Formula & Symmetry & Case & Functional & Remark & Result \\
\hline
dissociation of adsorbed HCOOH into adsorbed HCOO and H on CO-precovered Ir(111) (7.8 CO per nm²) & - & slab cell with a surface area of 1.03 nm² & RPBE//rev-vdW-DF2 & the layer rearranges into a higher form than its reference, and a lower one may exist; the reactant is unbound in this method, so this means little & activation barrier from the adsorbed reactant 0.51 eV \\
diamond-cubic Ge & - & As-vacancy complex ($\mathrm{As_{Ge}}$–$\mathrm{Vac_{Ge}}$), lowest-energy structure taken separately for each charge & HSE06 & the spin is unsure & change in formation energy at a hydrostatic volume change of -1.5% (charge -1, Fermi level at the valence band top) -123 meV; change in formation energy at a hydrostatic volume change of +1.5% (charge -1, Fermi level at the valence band top) 101 meV; change in formation energy at -2% biaxial strain in the (001) plane in the most favourable orientation (charge -1, Fermi level at the valence band top) -395 meV; change in formation energy at +2% biaxial strain in the (001) plane in the most favourable orientation (charge -1, Fermi level at the valence band top) -64 meV; change in formation energy at -1% strain under uniaxial stress along [110] in the most favourable orientation (charge -1, Fermi level at the valence band top) -160 meV; change in formation energy at +1% strain under uniaxial stress along [110] in the most favourable orientation (charge -1, Fermi level at the valence band top) -36 meV \\
a-InGaZnO$_{4}$ & - & O atom (bonded to 1 In, 1 Ga and 1 Zn; 2.72 Å from the defect) at an O vacancy holding one H (charge -1; as H on metal; the missing O was bonded to 2 In and 1 Zn; nearest metals In at 1.8 Å, In at 1.9 Å, Zn at 2.2 Å, Ga at 2.8 Å and Ga at 3.0 Å) & HSE06 on r²SCAN geometries & such values missed their lab check; a learned potential made the glass; the structure isn't a minimum in HSE06; it may ionize in a larger cell; metals trap two of the electrons, and in HSE06 such forms are almost never as stable as charge +1 & quadrupole coupling C_Q of ¹⁷O 4.40 MHz \\
c-BAs & - & As vacancy defect ($\mathrm{Vac_{As}}$), spin-polarized, total moment 0 μB at charge state +1 and 1 μB at charge state 0 & HSE06 & the same atoms are lower as another defect; such energies were too low in their lab check & vertical emission energy if radiative (electron capture at charge +1) 0.90 eV; vertical photoionization energy (electron release from charge 0) 1.03 eV; vertical emission energy if radiative (hole capture at charge 0) 0.79 eV; vertical photoionization energy (hole release from charge +1) 0.93 eV \\
the reaction MoO2I2* → MoO2I* + I* on Mo/Si-terminated tetragonal MoSi2(110) & - & - & harmonic transition-state theory on optB88-vdW//rev-vdW-DF2 & the same calculation in rev-vdW-DF2 missed its lab check on barriers; it probably has a faster way to split & log10 of the forward rate constant in s⁻¹ (200 °C) 10.5; log10 of the forward rate constant in s⁻¹ (300 °C) 10.8; log10 of the forward rate constant in s⁻¹ (400 °C) 11.1; log10 of the backward rate constant in s⁻¹ (300 °C, per site at unit coverages) 11.3; log10 of the reaction probability per collision from the gas (300 °C) 0.0 \\
gas-phase oxidative addition Pt(CH$_{3}$)$_{2}$(COD) + GeH$_{4}$ → PtH(GeH$_{3}$)(CH$_{3}$)$_{2}$(COD) & - & cod: 1,5-cyclooctadiene & ωB97M-V//ωB97X-D3(BJ) & this method missed its lab check on activation energies & activation enthalpy at 298 K (from separated reactants, singlet path) 57.3 kJ/mol \\
Pca2₁ Hf$_{0.5}$Zr$_{0.5}$O$_{2}$:N (3.12% anion-site substitution, 1.56% of O sites vacant for charge compensation) & - & (111) layer under equibiaxial strain of -2%, one Hf$_{16}$Zr$_{16}$O$_{61}$N$_{2}$ special quasi-random cell, domain-wall-free switching through Pbcm with oxygen displaced across the cation layers & r2SCAN & the same calculation in r2SCAN+rVV10 missed its lab check; real films switch at far lower fields & intrinsic coercive field from the path's steepest slope (forward) 18.3 MV/cm; intrinsic coercive field from the path's steepest slope (backward) 17.6 MV/cm \\
otherwise clean GaN(10-10), with one Sc atom in the nearest like top site that isn't bonded to the site & - & reaction NH3(g) + CH3* → NH2* + CH4(g) (exchange with a surface group; the molecule's H atom bonds to the surface group's C atom, and the rest of the molecule stays on the surface) at a surface Ga atom, a neighbouring N bears H, 1.32 nm² cell & ωB97M-V//r²SCAN+rVV10 & not checked against measurements & adsorption energy before reaction (negative if bound) -1.57 eV; reaction energy (from the separated reactants to the separated products) -1.16 eV; reaction energy (from the separated reactants to the adsorbed products, before desorption) -1.55 eV; desorption energy of the gaseous product 0.40 eV \\
S vacancy with added Cl near the interface of amorphous Al$_{2}$O$_{3}$ on monolayer MoS$_{2}$ & - & 1.5 Å from interface 1 in monolayer MoS$_{2}$ & r²SCAN+rVV10 & one site in one model; one charge is only metastable; a broken-symmetry spin state; the same calculation in HSE06 missed its lab check & transition level above valence band of monolayer MoS2 (-1/-2) 2.06 eV \\
4H-SiC & - & Pt at an interstitial site ($\mathrm{Pt_{i}}$), 4H polytype, charge +1, spin 1/2, about C1 symmetry, nucleus: C with 4 Si at 1.84 to 2.04 Å and 1 Pt at 2.18 Å, 3.38 Å from the atom with the most spin & HSE06 & - & principal ¹³C hyperfine value (smallest in size) -2.65 MHz; principal ¹³C hyperfine value (middle in size) -3.23 MHz; principal ¹³C hyperfine value (largest in size) 13.0 MHz; core-polarization part of the isotropic ¹³C hyperfine coupling -5.69 MHz \\
acetic acid-induced Zr–O scission in Zr(OH)$_{3}$-OZr(OH)$_{3}$ (a cluster mimicking ZrO$_{2}$) in aqueous medium & - & plus 3 explicit H2O, etchant conc. 1 M, route beginning with attachment of the incoming group to the metal & ωB97M-V/SMD//B3LYP-D4 & this method missed its lab check; the change with temperature is unreliable; the metal has fewer neighbors than in many solids, so may react far more easily than its film; the metal may hold too few waters; ωB97M-V's barriers on metals are below measured ones; forms with a further bridge, which can be much lower, were left out & Gibbs energy barrier at 80 °C (largest rise from the reactants or any minimum reached first) 51.6 kJ/mol; log10 of the Eyring rate per bond in s⁻¹ (80 °C, 1 mol/L of etchant) 5.2 \\
hexagonal BN & - & antisite N on the B sublattice ($\mathrm{N_{B}}$), spin-polarized, total moment 0 μB at charge state 0 and 1 μB at charge state -1 & r2SCAN & the same atoms are lower as another defect; such values missed their lab check & relaxation energy (charge 0, from the geometry of charge -1) 2.00 eV \\
α-cristobalite SiO$_{2}$(101) with 4.9 OCH$_{3}$ per nm² & - & etch step (*O)3Si(OCH3) + HF(g) → (*O)3SiF + CH3OH(g) (HF replacing OCH3), A$_{cell}$ = 1.63 nm² & rev-vdW-DF2//r²SCAN+rVV10 & not checked against measurements & adsorption energy before reaction (negative if bound) -0.47 eV; reaction energy (from the separated reactants to the separated products) -0.24 eV; reaction energy (from the separated reactants to the adsorbed products, before desorption) -0.62 eV; desorption energy of the gaseous product 0.37 eV \\
homogeneous gas-phase protolytic reaction between WBr5 and N2H4 producing W(NH2NH)Br4 and HBr & - & - & ωB97X-D3(BJ) & - & activation entropy at 298 K and 1 bar (from separated reactants, doublet path) -183.2 J/(mol K); zero-point contribution to the activation enthalpy (from separated reactants, doublet path) -7.9 kJ/mol \\
aqueous Ge(OH)F2-GeH3 & - & before any attack on the bond shown by the dash & B3LYP-D4/C-PCM & - & Ge-Ge distance (bond to the leaving group) 2.448 Å \\
Si$_{3}$N$_{4}$/Si(001) interface & - & N atom (bonded to 1 H at 1.02 Å and 2 Si at 1.72 to 1.74 Å; bonded to the added H; 0.1 Å into the amorphous Si3N4 from the interface) at interstitial H (charge +1; 0.9 Å into the amorphous Si3N4 from the interface) in a stack & HSE06 ΔSCF & atoms' shifts narrowly missed their lab check; one small model of the interface; a bond of the stack has broken & core-level N 1s binding-energy shift (relative to the mean line inside the amorphous Si3N4 without the defect) 0.21 eV \\
GeS$_{2}$ (amorphous) & - & reaction S-S + H2O → S-OH + H-S of one molecule with one S-S bond, one 2.06 Å S–S bond picked for a low transition state, attacked S bonded to 1 S and 1 Ge, leaving S bonded to 1 S and 1 Ge at 106° to the bond & PBE0-D3(BJ) on r²SCAN+rVV10 geometries & a learned potential made the glass & calculated gap of the cell at Γ (before the molecule comes) 2.79 eV; calculated gap of the cell at Γ (with the molecule beside it, before it reacts) 2.84 eV; calculated gap of the cell at Γ (at the transition state) 2.59 eV; calculated gap of the cell at Γ (in the product) 2.87 eV \\
silicon dangling bond backed by one germanium, one oxygen and one silicon atom near the interface of HfO$_{2}$/SiO$_{2}$ on Si$_{0.5}$Ge$_{0.5}$(001) strained to the silicon lattice & - & 0.4 Å into the Si0.5Ge0.5 from interface 4, the lower (001) face of Si0.5Ge0.5 against SiO2, total charge 0, reaction: among the atoms of Si• + HF, a step that breaks Hf-F and forms Si-F & HSE06 & one path at one site in one model; the reactants have a lower arrangement; the products have a lower arrangement; not checked against measurements & reaction energy (final less initial state) 0.81 eV \\
a-GaZnO (Ga:Zn = 5:1) & - & O atom (bonded to 2 Ga and 1 Zn; 3.10 Å from the defect) at interstitial H (charge -1; as H on metal; nearest metals Ga at 1.6 Å, Zn at 2.2 Å, Zn at 2.8 Å, Ga at 2.9 Å and Ga at 3.0 Å) & r2SCAN & such values missed their lab check; a learned potential made the glass; usually not the lowest form at this charge & quadrupole coupling C_Q of ¹⁷O 5.82 MHz; field-gradient asymmetry η 0.50 \\
the gas-phase protolysis InCl3 + PH3 → In(PH2)Cl2 + HCl & - & - & r²SCAN-D4//ωB97X-D3(BJ) & the same calculation in ωB97M-V missed its lab check on activation energies; the saddle lies below the separated products & activation enthalpy at 298 K (from separated reactants, singlet path) 33.6 kJ/mol \\
near-interfacial C-site Si in the SiO$_{2}$/4H-SiC(11$\bar{2}$0) system & - & distance to interface 1: 0.5 Å, within 4H-SiC, site coordination: 4 Si & HISS & one site in one model; shallow levels aren't counted; includes a wider rearrangement of the stack; involves a charge that breaks a bond of the interface's own & stable charge with the Fermi level at the VBM of 4H-SiC 2 e; stable charge with the Fermi level at the CBM of 4H-SiC -2 e \\
fluorine incorporated in place of oxygen in an amorphous In-Zn-O network (In-to-Zn ratio of 1 to 2) & - & at an O site originally bonded to Zn at 1.95 Å, In at 2.15 Å, In at 2.23 Å, Zn at 2.46 Å, In at 2.48 Å & HSE06 (relaxed in HSE06) & a learned potential made the glass; not checked against measurements; one site in one model & reaction energy of filling the O vacancy (negative if favourable) (from ½F2, charge 0 when empty and +1 when filled, Fermi level at the conduction band minimum) -5.37 eV; reaction energy of filling the O vacancy (negative if favourable) (from ½F2, charge +2 when empty and +1 when filled, Fermi level at the conduction band minimum) -3.73 eV \\
amorphous SiOₓ with x = 1.75 (modelled as Si40O70) & - & reaction Si-O + HCl → Si-Cl + H-O of one molecule with one Si-O bond, at one 1.62 Å bond picked as typical, with the attacked Si bonded to 3 O and 1 Si, and the leaving O to 2 Si at an angle of 156° to the bond & r²SCAN on r²SCAN+rVV10 geometries & barely checked against measurements; the glass is a bond-switching model; probably about 0.2 eV too low, to judge by coupled cluster on molecules & transition-state energy (relative to the free gas and the empty glass) 2.41 eV; activation barrier (from the molecule's lowest state beside the bond) 1.24 eV \\
extra gold atom in organosilicate glass (SiCOH) in which every Si bears one methyl group & - & total charge +2, E$_{F}$ halfway between the band edges, sample mean over cells with the metal at each cell's lowest-energy site & r²SCAN+rVV10 on r²SCAN geometries & not checked against measurements; the glass is a bond-switching model & solution energy (against bulk Au) 6.99 eV; solution energy (against a free Au atom) 3.17 eV \\
HfZrO$_{4}$ & Pc, No. 7 & Al-Ti pair ($\mathrm{Al_{Zr}}$–$\mathrm{Ti_{Hf}}$), polar orthorhombic phase, Hf and Zr in alternate (001) planes, charge -2, spin 1/2, about C1 symmetry, nucleus: Zr with 7 O at 2.05 to 2.23 Å, 3.4 Å from the atom with the most spin & r²SCAN on HSE06 geometries & hardly checked against measurements for such a metal; the isotropic part is numerically unsure by about 3 MHz; the isotropic part lacks core polarization; in a test radical the isotropic part was over 25% off the all-electron value & isotropic ⁹¹Zr hyperfine coupling a -5.66 MHz \\
clean W(100) surface & - & one impact of a neutral 15 eV He atom, 0 K slab, normal-incidence trajectory whose line lies 1.21 Å and 1.58 Å from two W atoms at the top & r²SCAN+rVV10 on r²SCAN geometries & not checked against measurements; one trajectory, not a mean; too near zero to tell its sign & lasting energy change (of the relaxed slab and whatever left it, at rest, over the untouched slab and the free projectile) -0.11 eV \\
amorphous In-Zn oxide (In:Zn = 2:1) & - & O atom (bonded to 3 In and 1 Zn; 3.26 Å from the defect) at an O vacancy holding one H (charge +1; as H on metal; the missing O was bonded to 3 In; nearest metals In at 2.0 Å, In at 2.3 Å, In at 3.4 Å, In at 3.6 Å and In at 3.8 Å) & HSE06 on r²SCAN geometries & such values missed their lab check; a learned potential made the glass & quadrupole coupling C_Q of ¹⁷O 2.25 MHz \\
a 4-atom Ru cluster on bare monoclinic WO3(001) & - & lowest flat-lying form & r²SCAN+rVV10 & the flat form isn't level & shortest Ru-Ru distance within the cluster 2.22 Å; shortest distance to a surface O atom 1.99 Å; net Bader charge on the cluster 1.66 e; net Hirshfeld spin moment on the cluster 1.8 μB; adhesion energy against the free cluster frozen in this shape (positive if bound) 7.17 eV \\
Ge on Ta's site in amorphous TaC & - & mean over sites & PBEsol on r²SCAN geometries & not checked against measurements; a learned potential made the glass & substitution energy (against bulk Ge and bulk Ta) 3.45 eV \\
hydroxylated monoclinic HfO2(-111), with 2.3 terminal OH and 2.3 bridging OH per nm² & - & reaction O-H* + NbCl5 → O-NbCl4* + HCl (first ligand exchange), 1.31 nm² cell & HSE06-D3(BJ)//r²SCAN+rVV10 & r2SCAN+rVV10 missed its lab check on barriers; a surface atom is also pulled from its site; other bonds change too; the path ends above the lowest product, and the step's own rise may be far lower; the saddle covers only part of the step & overall barrier (largest rise from any state to a later one, desorption included) 1.44 eV \\
c-Si & - & Bi-C pair ($\mathrm{Bi_{Si}}$–$\mathrm{C_{Si}}$), charge 0, spin 1/2, about C3v symmetry, nucleus: Si with 4 Si at 2.33 to 2.36 Å, 6.46 Å from the atom with the most spin, mean of 3 alike & PBEsol on HSE06 geometries & the isotropic part lacks core polarization & isotropic ²⁹Si hyperfine coupling a -1.54 MHz; axial ²⁹Si hyperfine coupling b (A∥ = a + 2b) -0.57 MHz \\
non-crystalline In–Ga–Zn oxide with [In]:[Ga]:[Zn] = 2:1:1 & - & Ga atom (bonded to 4 O; 2.97 Å from the defect) at an O vacancy holding one H (charge +1; as H on metal; the missing O was bonded to 3 In and 1 Zn; nearest metals In at 2.0 Å, Zn at 2.0 Å, In at 2.3 Å, In at 2.4 Å and Ga at 3.2 Å) & LAK on r²SCAN geometries & such values missed their lab check; a learned potential made the glass; the sign means little, as η is near 1 & quadrupole coupling C_Q of ⁷¹Ga -14.9 MHz \\